Calculated properties

r2SCAN+rVV10 predicts that the (130) surface of SrPb4Te5 (I4/m) has a surface energy of 0.34 J/m2.